palladium platinum germanide (Pd3Pt3Ge8) (Pm), Pm-type order, 50% pairs of dissimilar atoms | PET-OMat-S (machine-learned potential) | energy measured from that of the P2/m ordering with an unlike-pair fraction of 100% 2.105 meV/atom